Computed values

BaHf2N3 (space group Immm) / r2SCAN / Hf–N nearest-neighbor distance 2.08 Å / Ba–N nearest-neighbor distance 2.90 Å
ScZrCoGe2 (space group C2/m) / r2SCAN / Co–Ge nearest-neighbor distance 2.30 Å / Sc–Ge nearest-neighbor distance 2.72 Å / Zr–Ge nearest-neighbor distance 2.78 Å
MgSb₃ (space group No. 63) / r2SCAN+rVV10 / minimum Sb–Sb interatomic distance 2.85 Å / Mg–Sb nearest-neighbor distance 2.94 Å
AuNiNb₂ (space group No. 123) / r2SCAN / minimum Nb–Nb interatomic distance 2.76 Å / Ni–Au nearest-neighbor distance 2.76 Å